Formula; Symmetry; System; Functional; Remark; Result
tetragonal LaAu2Zn2; No. 139; magnesium substituting for zinc (Mg_Zn), 1 out of 10; r2SCAN meta-GGA; -; density of states within about 0.4 eV of the Fermi energy 0.531 states/eV per atom
rhombohedral AgMnSe2; No. 160; -; r2SCAN meta-GGA; not the ground state; enthalpy of formation -0.5 eV/atom
La3MoO6; R-3; neutral La vacancy, 40-atom cell; HISS; not the ground state; "computed widest DOS gap near the Fermi level E_F 2.605 eV; computed E_gap (HOMO-LUMO) 2.605 eV; net magnetic moment of the simulation cell (spin only) 9 μ_B; maximum local spin moment 1.869 μ_B"
NiSi2; Fm-3m; Zr substituting for Ni, 1 in 8; r2SCAN meta-GGA; -; density of states within about 0.4 eV of the Fermi energy 0.354 states/eV per atom